{"formula": "Ge2Sb2Te5", "sg": "P-1", "case": "(100) surface, 10.2 Å film", "xc": "PBEsol", "electron affinity (EA) [eV]": 4.3}
{"formula": "(11-20) InAgSSe surface", "sg": "R3m, No. 160", "case": "film thickness 7.7 Å", "xc": "PBEsol", "E_surf [J m⁻²]": 0.3}
{"formula": "(100) NiTiSi2 surface", "sg": "Pmn21, No. 31", "case": "film thickness 3.8 Å", "xc": "PBEsol", "E_surf [J m⁻²]": 1.7}
{"formula": "(010) Ga2GeSiO7 surface", "sg": "Cm, No. 8", "case": "film thickness 12.4 Å", "xc": "MACE-MPA-0 (machine-learned potential)", "E_surf [J m⁻²]": 1.3}